Calculated properties

## InGaB2P3Sb in Cm
DFT-PBEsol results
formation energy: 0.01 eV atom⁻¹

## MgCdTe2 in P-4m2, +1.5% biaxial strain in the (001) plane
DFT (r2SCAN) results
remark: without LO-TO splitting
highest-frequency Γ mode without LO–TO splitting: 249 cm^-1

## InAl2As3 in Pmn21
PBEsol0 results
theoretical band gap E$_g$: 2.16 eV

## InAl$_3$N$_2$P$_2$ in P3m1, on the lattice of GaAl3N2P2
hybrid DFT (HSE06) results
theoretical band gap E$_g$: 0.45 eV

## In6PSb5 in C222
GAM results
lowest optical-branch frequency at the BZ center (negative for an imaginary mode): 41.49 cm^-1

## A7 Sb, +1.12% shear strain between [1-100] and [0001]
r²SCAN+D3(BJ) results
average DOS within approximately ±0.2 eV of the Fermi level: 0.053 states/eV per atom

## ZrAuCuZn in F$\bar{4}$3m
hybrid DFT (HSE06) results
volume per atom: 16.5 Å3/atom

## Rb$_2$SrCd$_2$O$_4$ in C2/m
OFR2 results
remark: doubtful
hole effective mass m$_h$* harmonically averaged over directions: 1.541 mₑ

## Cd4SSe2Te in P-4m2
hybrid DFT (HSE06) results
formation energy: -0.71 eV atom⁻¹

## Ba$_6$Se$_3$TeS$_2$ in C2/m, -3% biaxial strain in the (001) plane, other dimensions held
v2-sregTM results
theoretical band gap E$_g$: 1.76 eV

## Mg$_3$ZnO$_4$ in Cmmm, -1% biaxial strain in the (001) plane
GW (G0W0@HSE06) results
theoretical band gap E$_g$: 6.62 eV

## Sn2GeSi in C2
DFT (LDA) results
volume per atom: 26.2 Å3/atom

## FeB in Cmcm, +2.4% biaxial strain in the (001) plane
DFT-PBEsol results
theoretical band gap E$_g$: 0.00 eV
experiment: unstrained FeB (Pnma): band gap 0 eV (a metal, no gap)

## Ta$_2$V$_2$CN in Imm2
PET-OMat-S (machine-learned potential) results
remark: without LO-TO splitting
highest-frequency Γ mode without LO–TO splitting: 710 cm^-1

## AgGeBi in P3m1, on the lattice of AuGeBi
hybrid DFT (HSE06) results
theoretical band gap E$_g$: 0.00 eV

## HfTe in I4$_1$md
PET-OMat-S (machine-learned potential) results
total energy with respect to the P$\bar{6}$m2 structure: 30.34 meV per atom

## Sn3GeSe4 in Cm, at 0.5 GPa
LC-ωPBE results
theoretical lowest direct band-gap energy E$_{dir}$: 5.114 eV

## CsRbNa$_2$ZrTiO$_6$ in Amm2
DFT (LDA) results
remark: doubtful
hole effective mass m$_h$* harmonically averaged over directions: 1.610 mₑ

## RbNaZnS$_2$ in C2/c
DFT-PBEsol results
volume per atom: 25.0 Å3/atom

## Na$_2$YAuI$_5$Br in P1
revM06 results
theoretical lowest direct band-gap energy E$_{dir}$: 5.266 eV

## GePb2Te3 in P-3m1
DFT (r2SCAN) results
formation energy: -0.31 eV atom⁻¹

## cubic RbBH$_4$ in F$\bar{4}$3m
DFT (r2SCAN) results
volume per atom: 13.8 Å3/atom

## Cd$_2$Ga$_2$O$_5$ in R3m
hybrid DFT (HSE06) results
theoretical band gap E$_g$: 1.47 eV

## Be$_2$CdZn$_3$Te$_6$ in P3m1
hybrid DFT (HSE06) results
volume per atom: 27.7 Å3/atom